With r²SCAN, we obtain for monoclinic LiFeSn$_{2}$O$_{6}$(001) surface [C2/c] (11.0 Å thick film) (remark: not the ground state; doubtful: the result may have an error that comes from the set-up or the analysis) a largest spin moment on one atom of 3.986 μB.
With r²SCAN, we obtain for Pt3PdNi2Si6 [Pmm2] a formation energy of -0.5 eV/atom.
Calculations on tetragonal BaIrGa$_{6}$ [P4/mmm] with rMS-RPBEl yield a density of states within about 0.4 eV of the Fermi level of 0.393 states/eV per atom.
With r²SCAN, we obtain for monoclinic Ge$_{6}$TeSe$_{5}$(010) surface [Cm] (5.9 Å thick film) an ionization potential of 5.3 eV.
With MS-PBEl, we obtain for tetragonal CdPbP$_{2}$ [I$\bar{4}$2d] a volume of 28 Å³/atom.
Calculations on the Ge$_\text{Ta}$ defect in hexagonal ditantalum nitride [P$\bar{3}$1m] (x_Ge = 5.56%) with r²SCAN+SOC yield a density of states within about 0.4 eV of the Fermi level of 0.334 states/eV per atom.
With LDA, we obtain for orthorhombic silver(III) oxide(110) surface [Fdd2] (16.2 Å thick film) an ionization potential of 6.6 eV.
Calculations on cubic RhInBi(110) surface [F$\bar{4}$3m] (11.4 Å thick film) with HSE (remark: doubtful: it includes the strain energy of another functional's geometry) yield a surface energy of 0.8 J/m2.
Calculations on Cl substituting for Br in YHBrI [P63mc] (1 in 8) with HSEsol yield a calculated widest gap near the Fermi level of 3.958 eV and a calculated gap between filled and empty levels of 3.958 eV.
Calculations on BaPt2As2 [I4/mmm] with MACE-MPA-0 (machine-learned potential) yield a volume of 22 Å³/atom.
With PBEsol+DMFT, we obtain for the Co$_\text{Ir}$ defect in orthorhombic Y$_{3}$Ir$_{2}$Pd [Cmmm] (x_Co = 25%) a largest lasting moment of a d shell in the paramagnet of 0.841 μB and a largest instantaneous moment of a d shell of 1.601 μB.
Calculations on tetragonal TiRh$_{5}$Zn$_{2}$(100) surface [I4/mmm] (7.8 Å thick film) with MACE-MPA-0 (machine-learned potential) yield a surface energy of 2.0 J/m2.
Calculations on orthorhombic Zr$_{3}$Co [Cmcm] with HSE yield a calculated band gap of 0.0 eV.
With r²SCAN, we obtain for a (100) film of BaAu4As2 (about 12 Å thick (on the ordered crystal's own axes)) a work function of 3.7 eV.
Calculations on the F$_\text{O}$ defect (site 5 of 6) in triclinic K$_{2}$Cu$_{3}$Se$_{4}$O$_{12}$ [P$\bar{1}$] (sublattice concentration 1/24) with GGA-PBEsol yield a net spin moment of the cell of 5 μB and a largest spin moment on one atom of 0.608 μB.
With GGA-PBEsol, we obtain for rhombohedral MgScS$_{2}$ [R$\bar{3}$m] a density of states within about 0.4 eV of the Fermi level of 0.419 states/eV per atom.